First-principles data

Within rev-vdW-DF2, an atomically thin sheet of CuCrTe₂ (P4̄m2) (1-layer-thick film) is found to have an E_f of 0.12 eV atom⁻¹.